Computed values

With ωB97M-V/SMD//B3LYP-D4, we obtain for the first transition state for cleavage of the Si–Sn bond in the SiGeSn cluster model Si(OH)₃-SnH₃ by HF₂⁻ in aqueous solution (3 further explicit waters, etchant at 1 mol/L, associative path; at this point: Si-F forms) a Si-Sn Wiberg bond order (bond to the leaving group) of 0.86, an intrinsic atomic orbital charge on the central Si of 1.50 e, an intrinsic atomic orbital charge on the leaving Sn of 0.39 e and a Si-F Wiberg bond order (forming bond) of 0.24. With ωB97M-V/SMD//B3LYP-D4, we obtain for the second intermediate in the aqueous cleavage of the Si-Sn bond of SiF3-SnH3 (a cluster model of SiGeSn) by F⁻ (3 further explicit waters, etchant at 1 mol/L, associative path; at this point: adduct) a Si-Sn Wiberg bond order (bond to the leaving group) of 0.75, an intrinsic atomic orbital charge on the central Si of 1.70 e, an intrinsic atomic orbital charge on the leaving Sn of 0.22 e and a Si-O Wiberg bond order (new bond) of 0.37. With ωB97M-V/SMD//B3LYP-D4, we obtain for transition state 2 of the aqueous-phase Si(OH)₃-SnH₃ + HF reaction (Si–Sn scission, cluster model of SiGeSn) (3 further explicit waters, etchant at 1 mol/L, associative path; at this point: Si-Sn breaks) a Si-Sn Wiberg bond order (bond to the leaving group) of 0.42, an intrinsic atomic orbital charge on the central Si of 1.82 e and an intrinsic atomic orbital charge on the leaving Sn of -0.04 e.